Computed values

PBEsol + harmonic transition-state theory on rescaled r2SCAN geometries and vibrations run on titanium carbide (No. 225), interstitial Cl (Clᵢ) diffusion, ground state Cl on a C site with the C atom pushed out, 1 bar Cl₂, dilute limit, no compound formation (remark: not checked against measurements; the lowest interstitial has a host atom off its site, which may take a high barrier to reach; the small cell strains the saddle, raising its energy; a lower path may have been missed) finished: log₁₀[Φ/(atoms m⁻¹ s⁻¹)] at 100 °C = -102.2, log₁₀[Φ/(atoms m⁻¹ s⁻¹)] at 400 °C = -48.2, log₁₀[Φ/(atoms m⁻¹ s⁻¹)] at 800 °C = -23.1
PBEsol + harmonic transition-state theory on rescaled r2SCAN geometries and vibrations run on ditungsten carbide (No. 162), interstitial N (Nᵢ) diffusion, resting configuration: N substituting for C, displaced C atom pushed off its site, maximum-diffusivity direction within the (001) plane, P_NH₃ = P_H₂ = 1 bar, dilute solution assumed, no compound formed (remark: not checked against measurements; the lowest interstitial has a host atom off its site, which may take a high barrier to reach; in the undisturbed crystal it would dissolve less, bind to vacancies more strongly and perhaps move faster; one saddle of the network is mostly a move of host atoms, with an assumed prefactor; reaching this path from the most stable site may cost more) finished: log₁₀[Φ/(atoms m⁻¹ s⁻¹)] at 100 °C = -14.5, log₁₀[Φ/(atoms m⁻¹ s⁻¹)] at 400 °C = 2.2, log₁₀[Φ/(atoms m⁻¹ s⁻¹)] at 800 °C = 10.2
PBEsol + harmonic transition-state theory on rescaled r2SCAN geometries and vibrations run on W (Pm-3n), Cl migration by the interstitial mechanism, under 1 bar of Cl2, as if the solution stayed dilute and no compound formed (remark: not checked against measurements) finished: log₁₀[Φ/(atoms m⁻¹ s⁻¹)] at 100 °C = -74.4, log₁₀[Φ/(atoms m⁻¹ s⁻¹)] at 400 °C = -33.3, log₁₀[Φ/(atoms m⁻¹ s⁻¹)] at 800 °C = -14.2
r2SCAN+rVV10 + harmonic transition-state theory on rescaled r2SCAN geometries and vibrations run on TaN (P-62m), He migration by the interstitial mechanism, in the fastest direction, along [001], under 1 bar of He, as if the solution stayed dilute and no compound formed (remark: not checked against measurements) finished: log₁₀[Φ/(atoms m⁻¹ s⁻¹)] at 100 °C = -53.9, log₁₀[Φ/(atoms m⁻¹ s⁻¹)] at 400 °C = -22.9, log₁₀[Φ/(atoms m⁻¹ s⁻¹)] at 800 °C = -8.5
PBEsol + harmonic transition-state theory on rescaled r2SCAN geometries and vibrations run on divanadium nitride (No. 162), interstitial C (Cᵢ) diffusion, via kick-out of N by C, along the fastest direction [001], p(CH₄) = p(H₂) = 1 bar, assuming a dilute solution and no compound formation (remark: not checked against measurements; the lowest interstitial has a host atom off its site, which may take a high barrier to reach; in the undisturbed crystal it would dissolve less, bind to vacancies more strongly and perhaps move faster; one saddle of the network is mostly a move of host atoms, with an assumed prefactor; beyond the dilute limit, so only a formal value) finished: log₁₀[Φ/(atoms m⁻¹ s⁻¹)] at 400 °C = 0.5, log₁₀[Φ/(atoms m⁻¹ s⁻¹)] at 800 °C = 10.8
r2SCAN + harmonic transition-state theory run on Ti (P63/mmc), N migration by the interstitial mechanism, in the fastest direction, within the (001) plane, under 1 bar each of NH3 and H2, as if the solution stayed dilute and no compound formed (remark: this method missed its lab check on diffusivities; beyond the dilute limit, so only a formal value) finished: log₁₀[Φ/(atoms m⁻¹ s⁻¹)] at 100 °C = 39.0, log₁₀[Φ/(atoms m⁻¹ s⁻¹)] at 400 °C = 32.5, log₁₀[Φ/(atoms m⁻¹ s⁻¹)] at 800 °C = 29.7
PBEsol + harmonic transition-state theory on rescaled r2SCAN geometries and vibrations run on tantalum disilicide (No. 180), interstitial P (Pᵢ) diffusion, via kick-out of Si by P, along the fastest direction [001], p(PH₃) = p(H₂) = 1 bar, assuming a dilute solution and no compound formation (remark: not checked against measurements; one saddle of the network is mostly a move of host atoms, with an assumed prefactor) finished: log₁₀[Φ/(atoms m⁻¹ s⁻¹)] at 100 °C = -38.0, log₁₀[Φ/(atoms m⁻¹ s⁻¹)] at 400 °C = -11.0, log₁₀[Φ/(atoms m⁻¹ s⁻¹)] at 800 °C = 1.6
r2SCAN + harmonic transition-state theory run on iridium monosilicide (No. 62), interstitial I (Iᵢ) diffusion, in its stable configuration I displaces Si and occupies its site, along [001], where diffusion is fastest, I2 pressure of 1 bar, dilute limit assumed, compound formation neglected (remark: not checked against measurements; the lowest interstitial has a host atom off its site, which may take a high barrier to reach; the small cell strains the interstitial, raising its energy; the small cell strains the saddle, raising its energy; one saddle of the network is mostly a move of host atoms, with an assumed prefactor; a lower path may have been missed; reaching this path from the most stable site may cost more) finished: log₁₀[Φ/(atoms m⁻¹ s⁻¹)] at 100 °C = -103.0, log₁₀[Φ/(atoms m⁻¹ s⁻¹)] at 400 °C = -49.5, log₁₀[Φ/(atoms m⁻¹ s⁻¹)] at 800 °C = -24.6
r2SCAN + harmonic transition-state theory run on TiAlN2 (I41/amd), P migration by the interstitial mechanism, at rest P takes a site of N and pushes that atom out, in the fastest direction, within the (001) plane, under 1 bar of P2, as if the solution stayed dilute and no compound formed (remark: not checked against measurements; the small cell strains the interstitial, raising its energy; the small cell strains the saddle, raising its energy; one saddle of the network is mostly a move of host atoms, with an assumed prefactor) finished: log₁₀[Φ/(atoms m⁻¹ s⁻¹)] at 100 °C = -102.0, log₁₀[Φ/(atoms m⁻¹ s⁻¹)] at 400 °C = -48.7, log₁₀[Φ/(atoms m⁻¹ s⁻¹)] at 800 °C = -24.0
r2SCAN + harmonic transition-state theory run on HfB2 (P6/mmm), O migration by the interstitial mechanism, in the fastest direction, along [001], under 1 bar each of H2O and H2, as if the solution stayed dilute and no compound formed (remark: not checked against measurements) finished: log₁₀[Φ/(atoms m⁻¹ s⁻¹)] at 100 °C = -49.9, log₁₀[Φ/(atoms m⁻¹ s⁻¹)] at 400 °C = -18.4, log₁₀[Φ/(atoms m⁻¹ s⁻¹)] at 800 °C = -3.7
RPBE + harmonic transition-state theory on rescaled r2SCAN geometries and vibrations run on tungsten carbide (No. 187), interstitial Ar (Arᵢ) diffusion, at rest Ar takes a site of C and pushes that atom out, in the fastest direction, nearly isotropic, under 1 bar of Ar, as if the solution stayed dilute and no compound formed (remark: not checked against measurements; the small cell strains the interstitial, raising its energy; the small cell strains the saddle, raising its energy) finished: log₁₀[Φ/(atoms m⁻¹ s⁻¹)] at 100 °C = -246.4, log₁₀[Φ/(atoms m⁻¹ s⁻¹)] at 400 °C = -129.7, log₁₀[Φ/(atoms m⁻¹ s⁻¹)] at 800 °C = -75.6
r2SCAN+rVV10 + harmonic transition-state theory on rescaled r2SCAN geometries and vibrations run on dimolybdenum carbide (No. 60), interstitial O (Oᵢ) diffusion, parallel to [001] (fastest direction), O₂ pressure of 1 bar, dilute-solution approximation, ignoring compound precipitation (remark: not checked against measurements; the lowest interstitial has a host atom off its site, which may take a high barrier to reach; in the undisturbed crystal it would dissolve less, bind to vacancies more strongly and perhaps move faster; reaching this path from the most stable site may cost more) finished: log₁₀[Φ/(atoms m⁻¹ s⁻¹)] at 800 °C = 15.8
PBEsol + harmonic transition-state theory on rescaled r2SCAN geometries and vibrations run on vanadium aluminum carbide (No. 194), interstitial N (Nᵢ) diffusion, parallel to the (001) plane, where diffusion is fastest, p(N₂) = 1 bar, dilute limit, compound formation neglected (remark: not checked against measurements; one saddle of the network is mostly a move of host atoms, with an assumed prefactor; beyond the dilute limit, so only a formal value) finished: log₁₀[Φ/(atoms m⁻¹ s⁻¹)] at 100 °C = 2.2, log₁₀[Φ/(atoms m⁻¹ s⁻¹)] at 400 °C = 9.2, log₁₀[Φ/(atoms m⁻¹ s⁻¹)] at 800 °C = 12.5
r2SCAN+rVV10 + harmonic transition-state theory on rescaled r2SCAN geometries and vibrations run on Ni3Al (Pm-3m), N migration by the interstitial mechanism, under 1 bar of N2, as if the solution stayed dilute and no compound formed (remark: not checked against measurements; run without spin, though r2SCAN would give the crystal moments; beyond the dilute limit, so only a formal value) finished: log₁₀[Φ/(atoms m⁻¹ s⁻¹)] at 100 °C = -8.2
PBEsol + harmonic transition-state theory on rescaled r2SCAN geometries and vibrations run on WN (Pm-3m), O migration by the interstitial mechanism, at rest O takes a site of N and pushes that atom out, under 1 bar each of H2O and H2, as if the solution stayed dilute and no compound formed (remark: not checked against measurements; the lowest interstitial has a host atom off its site, which may take a high barrier to reach; in the undisturbed crystal it would dissolve less, bind to vacancies much more strongly and perhaps move faster; one hop wasn't confirmed by a DFT saddle, so a barrier may be higher; a lower path may have been missed; reaching this path from the most stable site may cost more) finished: log₁₀[Φ/(atoms m⁻¹ s⁻¹)] at 100 °C = -61.7, log₁₀[Φ/(atoms m⁻¹ s⁻¹)] at 400 °C = -25.2, log₁₀[Φ/(atoms m⁻¹ s⁻¹)] at 800 °C = -8.1
r2SCAN + harmonic transition-state theory run on V (Im-3m), Cl migration by the interstitial mechanism, under 1 bar each of HCl and H2, as if the solution stayed dilute and no compound formed (remark: not checked against measurements; run without spin, though r2SCAN would give the crystal moments) finished: log₁₀[Φ/(atoms m⁻¹ s⁻¹)] at 100 °C = -15.7, log₁₀[Φ/(atoms m⁻¹ s⁻¹)] at 400 °C = -1.1, log₁₀[Φ/(atoms m⁻¹ s⁻¹)] at 800 °C = 5.7
r2SCAN + harmonic transition-state theory run on rhenium (No. 194), interstitial N (Nᵢ) diffusion, parallel to [001] (fastest direction), N₂ pressure of 1 bar, dilute-solution approximation, ignoring compound precipitation (remark: this method missed its lab check on diffusivities) finished: log₁₀[Φ/(atoms m⁻¹ s⁻¹)] at 100 °C = -10.5, log₁₀[Φ/(atoms m⁻¹ s⁻¹)] at 400 °C = 2.7, log₁₀[Φ/(atoms m⁻¹ s⁻¹)] at 800 °C = 8.9
PBEsol + harmonic transition-state theory on rescaled r2SCAN geometries and vibrations run on ruthenium dioxide (No. 136), interstitial C (Cᵢ) diffusion, along [001], the fastest diffusion direction, p(CH₄) = p(H₂) = 1 bar, assuming a dilute solution and no compound formation (remark: not checked against measurements; run without spin, though r2SCAN would give the crystal moments; one hop wasn't confirmed by a DFT saddle, so a barrier may be higher) finished: log₁₀[Φ/(atoms m⁻¹ s⁻¹)] at 100 °C = -38.8, log₁₀[Φ/(atoms m⁻¹ s⁻¹)] at 400 °C = -9.5, log₁₀[Φ/(atoms m⁻¹ s⁻¹)] at 800 °C = 4.3
RPBE + harmonic transition-state theory on rescaled r2SCAN geometries and vibrations run on molybdenum monocarbide (No. 187), interstitial F (Fᵢ) diffusion, via kick-out of C by F, along the fastest direction [001], p(HF) = p(H₂) = 1 bar, assuming a dilute solution and no compound formation (remark: not checked against measurements) finished: log₁₀[Φ/(atoms m⁻¹ s⁻¹)] at 100 °C = -87.0, log₁₀[Φ/(atoms m⁻¹ s⁻¹)] at 400 °C = -40.2, log₁₀[Φ/(atoms m⁻¹ s⁻¹)] at 800 °C = -18.5
RPBE + harmonic transition-state theory on rescaled r2SCAN geometries and vibrations run on niobium carbide (No. 225), interstitial N (Nᵢ) diffusion, p(N₂) = 1 bar, dilute-solution approximation, compound formation neglected (remark: not checked against measurements; the defect's cell may have distorted, which slightly raises its energy; the barrier differs much at the rougher settings that chose the path) finished: log₁₀[Φ/(atoms m⁻¹ s⁻¹)] at 100 °C = -50.6, log₁₀[Φ/(atoms m⁻¹ s⁻¹)] at 400 °C = -20.0, log₁₀[Φ/(atoms m⁻¹ s⁻¹)] at 800 °C = -5.7
r2SCAN + harmonic transition-state theory run on vanadium disilicide (No. 180), interstitial He (Heᵢ) diffusion, along the fastest direction [001], He pressure of 1 bar, assuming a dilute solution and no compound formation (remark: not checked against measurements; rough, as the barrier is comparable to kT; reaching this path from the most stable site may cost more) finished: log₁₀[Φ/(atoms m⁻¹ s⁻¹)] at 100 °C = -56.9, log₁₀[Φ/(atoms m⁻¹ s⁻¹)] at 400 °C = -24.3, log₁₀[Φ/(atoms m⁻¹ s⁻¹)] at 800 °C = -9.2
r2SCAN+rVV10 + harmonic transition-state theory on rescaled r2SCAN geometries and vibrations run on iridium oxide (No. 136), interstitial Cl (Clᵢ) diffusion, in its stable configuration Cl displaces O and occupies its site, along [001], where diffusion is fastest, Cl₂ pressure of 1 bar, dilute limit assumed, compound formation neglected (remark: not checked against measurements; one saddle of the network is mostly a move of host atoms, with an assumed prefactor; an unconverged hop may be higher; a lower path may have been missed; reaching this path from the most stable site may cost more) finished: log₁₀[Φ/(atoms m⁻¹ s⁻¹)] at 100 °C = -70.8, log₁₀[Φ/(atoms m⁻¹ s⁻¹)] at 400 °C = -31.5, log₁₀[Φ/(atoms m⁻¹ s⁻¹)] at 800 °C = -13.3
PBEsol + harmonic transition-state theory on rescaled r2SCAN geometries and vibrations run on cobalt monosilicide (No. 198), interstitial S (Sᵢ) diffusion, p(H₂S) = p(H₂) = 1 bar, assuming a dilute solution and no compound formation (remark: not checked against measurements; the small cell strains the interstitial, raising its energy; the small cell strains the saddle, raising its energy) finished: log₁₀[Φ/(atoms m⁻¹ s⁻¹)] at 100 °C = -76.7, log₁₀[Φ/(atoms m⁻¹ s⁻¹)] at 400 °C = -34.2, log₁₀[Φ/(atoms m⁻¹ s⁻¹)] at 800 °C = -14.4
RPBE + harmonic transition-state theory on rescaled r2SCAN geometries and vibrations run on platinum dialuminide (No. 225), interstitial P (Pᵢ) diffusion, P on the Pt sublattice in equilibrium, displaced Pt ejected, ambient 1 bar PH₃ plus 1 bar H₂, dilute-limit, compound formation neglected (remark: not checked against measurements; the lowest interstitial has a host atom off its site, which may take a high barrier to reach; in the undisturbed crystal it would dissolve less, bind to vacancies much more strongly and perhaps move faster; reaching this path from the most stable site may cost more; beyond the dilute limit, so only a formal value) finished: log₁₀[Φ/(atoms m⁻¹ s⁻¹)] at 400 °C = 7.6, log₁₀[Φ/(atoms m⁻¹ s⁻¹)] at 800 °C = 13.8